DFT results

| Crystal | Space group | Case | Theory | Magnetic moment on the Cu atom [μB] | Relaxation volume [Å^3] | Minimum Cu-Ti distance [Å] |
|---|---|---|---|---|---|---|
| Ti | P63/mmc | added Cu atom, having taken the site of one Ti, which it pushed off | r²SCAN | 0 | 12.9 | 2.29 |